With r2SCAN, we obtain for the (010) surface of YAlN2 (space group Pna21) (14.0 Å film) a surface formation energy of 1.56 J/m^2.

With HSE06, we obtain for a neutral missing palladium atom (VPd) in PdPt<sub>2</sub>Ti<sub>2</sub> (space group P4/mbm) (30 atoms/cell) a density of states within about 0.4 eV of the Fermi energy of 0.429 states/eV per atom.

With rev-vdW-DF2, we obtain for a neutral missing aluminum atom (VAl) in AlRh<sub>4</sub>Ca<sub>2</sub>Si<sub>3</sub> (space group P-4m2) (40 atoms/cell) a density of states within about 0.4 eV of the Fermi energy of 0.414 states/eV per atom.

Calculations on W substituting for Ti in Zr2TiC3 (space group I4/mmm) (1 in 5) with SG4 yield a substitution energy E<sub>sub</sub> of 1.03 eV.

Calculations on BiAg<sub>4</sub>Sb (space group F-43m) with r2SCAN yield an a-axis length of 7.987 Å.

With r2SCAN, we obtain for PbAu<sub>2</sub>Y<sub>2</sub> (1 0 0) (space group P4<sub>2</sub>/mnm) (15.9 Å thick) a ⟨d<sub>NN</sub>⟩ of 2.951 Å, a vertical distance between the film's topmost and bottommost nuclei of 14.32 Å and a minimum interatomic distance of 2.856 Å.

With r2SCAN, we obtain for Nb<sub>4</sub>N<sub>5</sub> (1 0 0) (space group I4/m) (10.2 Å thick) a surface formation energy of 1.94 J/m^2.

With PBEsol, we obtain for Pd<sub>6</sub>La<sub>2</sub>B (space group P-3m1) a density of states within about 0.2 eV of the Fermi energy of 0.269 states/eV per atom, a G<sub>Hill</sub> of 46.31 GPa, an E<sub>Hill</sub> of 124.0 GPa, a C11 of 205.9 GPa, a C12 of 93.41 GPa and a C13 of 90.50 GPa.